* Mo$_{2}$Nb$_{3}$Ta$_{3}$ (No. 166): PBEsol D(E) averaged from about 0.4 eV below to about 0.4 eV above E$_{F}$ 1.094 states/eV per atom, highest zone-center phonon frequency of the computed cell 227.7 1/cm, E$_{mix}$ (ref. Ta$_{3}$Mo$_{5}$ and Ta$_{3}$Nb$_{5}$, both Im$\bar{3}$m) 14.81 meV/atom
* Sn$_{6}$Pd$_{4}$La, (001) slab, thickness ≈ 10 Å, indices referred to the ordered cell, Ge substituted for the outermost Sn: r²SCAN computed VBM–CBM gap 0.0 eV
* Si2GeSn (R3m), Sb substituting for Sn (site 1 of 2), 1 in 8: HSE06 computed largest energy gap near the Fermi level 0.581 eV, computed highest occupied to lowest unoccupied eigenvalue gap 0.000 eV
* thortveitite-type scandium digermanate: r²SCAN a 6.567 angstrom, lattice parameter b 8.701 angstrom, c 4.921 angstrom, angle between the a and c axes of the conventional cell 102.7 °
* HgLiRb$_{2}$F$_{6}$ (No. 225): rev-vdW-DF2 (remark: doubtful: it includes the strain energy of another functional's geometry) formation enthalpy -2.3 eV atom⁻¹
* GaInPd$_{2}$ (No. 123), (110) surface plane, 10.9 Å thick film: MVS D(E) averaged from about 0.2 eV below to about 0.2 eV above E$_{F}$ 0.325 states/eV per atom
* yttrium disilicide (No. 191), tin replacing yttrium, 1 out of 8: r²SCAN a 4.092 angstrom, c 4.003 angstrom, average bond length at the dopant site (12 nearest neighbors) 3.108 angstrom, ΔV/V (per-atom volumes) 1.045 %
* Pt$_{3}$NiCaO$_{8}$ (No. 166), neutral nickel antisite on the platinum site, 26-atom host supercell: BEEF-vdW net magnetic moment of the simulation cell (spin only) 4 μ_B, largest atomic spin magnetic moment 1.585 μ_B